With DFT-HSE06, we obtain for a substitutional rhodium atom (Rh<sub>C</sub>) in cubic diamond (carbon) (charge 0, spin 1/2, about C3v symmetry, nucleus: C with 3 C at 1.48 to 1.52 Å and 1 Rh at 1.83 Å, 3.09 Å from the atom with the most spin, mean of 3 alike) a ¹³C Fermi contact term a of -0.07 MHz, a ¹³C anisotropic hyperfine parameter b (A∥ = a + 2b) of 2.87 MHz, a spin density integrated over the atom's Voronoi cell of 0.029 electrons and a site-projected net spin of p character (PAW sphere) of 0.009 electrons.
With DFT-HSE06, we obtain for molybdenum at an interstitial site (Mo<sub>i</sub>) in 4H-carborundum (4H polytype, charge +3, spin 3/2, about C3v symmetry, nucleus: C with 4 Si at 1.84 to 1.90 Å, 3.97 Å from the atom with the most spin, mean of 3 alike) (remark: the ground state is unsure) a ¹³C Fermi contact term a of 4.66 MHz, a ¹³C anisotropic hyperfine parameter b (A∥ = a + 2b) of 0.90 MHz, a spin density integrated over the atom's Voronoi cell of 0.021 electrons, a PAW-sphere s spin population of the atom of 0.002 electrons and a site-projected net spin of p character (PAW sphere) of 0.012 electrons.